[HSE06] 3C-silicon carbide, Co_Si, 3C polytype, charge -2, spin 3/2, about Td symmetry, nucleus: C with 3 Si at 1.82 Å and 1 Co at 2.02 Å, 2.02 Å from the atom with the most spin, mean of 4 alike: ¹³C Fermi contact term a = -1.52 MHz, axial component b of the carbon-13 hyperfine tensor (A∥ = a + 2b) = 1.92 MHz, ∫(ρ↑ − ρ↓) dV over the atom's Voronoi cell = 0.050 electrons, Np↑ − Np↓ in the atom's PAW sphere = 0.014 electrons